Calculated properties

According to transition-state theory on r²SCAN+rVV10, one Kr atom in SiO2 (amorphous, densified) (diffusion bottleneck of a single cell, in an Si9O9 ring, centered 1.43 Å from the closest atom of the guest-free glass, closest contact d(Kr–O) = 2.59 Å) (remark: not checked against measurements; the glass is a bond-switching model; uncertain by an order of magnitude or more; a real film may be far more permeable) has a log10 of that cell's dilute-gas permeability in mol/(m s Pa) at 25 °C of -81.1, a log10 of that cell's dilute-gas permeability in mol/(m s Pa) at 200 °C of -56.4, a log10 of that cell's dilute-gas permeability in mol/(m s Pa) at 400 °C of -43.9 and a log10 of that cell's dilute-gas permeability in mol/(m s Pa) at 900 °C of -31.2.